{"formula": "amorphous multicomponent oxide with In, Ga and Zn cations in a mole ratio of 1:4:1", "case": "O atom (bonded to 1 In, 1 Ga and 1 Zn; 3.28 Å from the defect) at an O vacancy holding one H (charge -1; as H on metal; the missing O was bonded to 1 In, 1 Ga and 1 Zn; nearest metals Ga at 1.5 Å, In at 1.8 Å, Zn at 2.3 Å, In at 3.4 Å and Ga at 3.6 Å)", "xc": "HSE06 on r2SCAN geometries", "remark": "such values missed their lab check; a learned potential made the glass; metals trap two of the electrons, and in HSE06 such forms are almost never as stable as charge +1", "quadrupole coupling C_Q of ¹⁷O [MHz]": 4.81}
{"formula": "a-GaZnO (Ga:Zn = 2:1)", "case": "O atom (bonded to 2 Ga and 1 Zn; 2.45 Å from the defect) at an O vacancy with one H 2.2 Å away (charge -1; as H on metal; the missing O was bonded to 2 Ga and 1 Zn; the metals nearest to the vacant site are Ga at 1.2 Å, Zn at 1.9 Å, Ga at 2.4 Å, Ga at 2.7 Å and Zn at 3.1 Å)", "xc": "HSE06 on r2SCAN geometries", "remark": "such values missed their lab check; a learned potential made the glass; metals trap two of the electrons", "quadrupole coupling C_Q of ¹⁷O [MHz]": 4.06}